First-principles data

According to rev-vdW-DF2, Sc₄IrZn₃ (P4/mmm) has an electronic density of states near the Fermi level (within about 0.4 eV) of 0.657 states/eV per atom.

At the r2SCAN level, a Ti substitutional on vanadium (site 1 of 2) in V₄MoRh₅ (P4/mmm) (Ti doping level: 12.5%) shows an electronic density of states near the Fermi level (within about 0.4 eV) of 1.001 states/eV per atom.

At the r2SCAN+SOC level, Fe₂PtB₂ (P4/mbm) shows a net spin moment of 1.1 μB/atom.

At the WC level, a neutral vacant Se site (site 1 of 4) in Mg₃Al₂Se₆ (R3) (33-atom supercell, referenced to the pure elements) (remark: doubtful: it includes the strain energy of another functional's geometry) shows a formation energy of 3.5 eV.